CF3CH2OH on the bare copper (111) surface, coverage 1.14 per nm², intact | rev-vdW-DF2 | shortest adsorbate–surface O–Cu distance 2.32 angstrom